Calculated properties

According to DFT-r2SCAN, AlPtTa [No. 74] (remark: without LO-TO splitting) has an ω$_{max}$(Γ) of 518 1/cm.

At the DFT (LDA) level, PbSSe$_2$TeZn$_3$ [No. 6] shows an electron effective mass m* of 0.29 m₀.

At the DFT-PBEsol level, Ti2GaSb3 [P-4m2] shows a c$_{33}$ of 206.5 GPa, a c$_{44}$ of 72.67 GPa, a ħω_p (directional average) of 3.492 eV, an in-plane Drude plasma frequency of 4.101 eV, an unscreened plasma frequency along c of 1.714 eV and a ρ$_{0λ}$ averaged over transport directions of 20.27 10⁻¹⁶ Ω m².

At the DFT (LDA) level, AgCuSe$_3$SiTeZn [No. 1] shows an E$_f$ of -0.3 eV/atom.

According to DFT-r2SCAN, BaMnOS [No. 11] has a calculated bandgap energy of 2.0 eV.

According to optB88-vdW, I$_2$Lu$_2$Pb [No. 166] ((0001) in-plane biaxial strain of -2.25%) has a DOS near E$_F$ (about ±0.2 eV) of 0.217 states/eV per atom, a strain energy of 7.243 meV atom⁻¹ and a mean biaxial stress (tension positive) of -1.455 GPa.

According to TASK, DyMn$_2$O$_6$ [No. 162] has a maximum spin magnetic moment on a single atom of 5.049 μB.

At the DFT-PBEsol level, Heusler Co$_2$FeGe shows a calculated bandgap energy of 0.0 eV.

According to GAM, KRbBr2F2 [I4mm] has a one-third of the trace of the high-frequency dielectric tensor of 2.736, a zero-frequency electronic refractive index (directional average) of 1.654 and a birefringence n$_∥$ − n$_⊥$ relative to the optic axis of 0.403.

According to SevenNet-l3i5+D3(BJ) (machine-learned potential), wurtzite BeSe [P63mc] has a total energy per atom referenced to the zinc-blende (B3) structure of 1.66 meV atom⁻¹.

According to rev-vdW-DF2, AlMg$_2$Ti [No. 22] (remark: doubtful: it relaxed to a cell whose proportions differ from the given one's by over 8%) has a DOS near E$_F$ (about ±0.4 eV) of 1.073 states/eV per atom, a spin polarization P close to the Fermi level of 2.86 %, a maximum spin magnetic moment on a single atom of 0.103 μB and an excess enthalpy over a mechanical mixture of I4/mmm Ti$_3$Al and I4/mmm Mg$_3$Al of 147.2 meV atom⁻¹.

According to PET-OMat-S (machine-learned potential), Al$_6$MoTi$_4$W [No. 12] (ε_[010] = -0.8%, uniaxial) (remark: without LO-TO splitting) has an ω$_{max}$(Γ) of 347 1/cm.

At the DFT-PBEsol level, zinc-blende beryllium oxide ((001) in-plane biaxial strain of +3%) shows a wavenumber of the lowest-lying optical phonon at the Brillouin zone centre (negative if imaginary) of 677.0 1/cm, a one-third of the trace of the high-frequency dielectric tensor of 3.150, a lattice thermal conductivity at room temperature, averaged over x, y and z of 351.9 W/m-K, a lattice thermal conductivity κ$_⊥$ (normal to c) at room temperature of 353.4 W/m-K, a lattice thermal conductivity κ$_L$ along c at room temperature of 348.8 W/m-K and a directionally averaged lattice thermal conductivity at room temperature without isotope scattering of 360.5 W/m-K. Measurements on unstrained BeO (P63mc) find a thermal conductivity of 220 W/(m K). Measurements on unstrained BeO (bromellite, P63mc) find a thermal conductivity of 370 W/(m K) (in the basal plane). Measurements on unstrained BeO (wurtzite, P63mc) find an electronic permittivity of 2.95.

At the DFT-PBEsol level, As$_3$Ga$_3$NSb [No. 25] shows a volume of 21 Å³ per atom.

According to r2SCAN+D3(BJ), Br$_5$CsMgRb$_2$ [No. 71] ((100) in-plane biaxial strain of +1.5%) (remark: without LO-TO splitting) has an ω$_{max}$(Γ) of 261 1/cm.

According to SOGGA, NiRu$_2$ [No. 139] has an E$_f$ of 0.1 eV/atom.